At the r2SCAN level, Ti10RhSb5 (I422) shows an absorption cross section per unit volume of a small sphere in water from 400 to 700 nm of 16 μm²/μm³ and an absorption cross section per unit volume of a small sphere in water from 700 to 1350 nm of 5.8 μm²/μm³.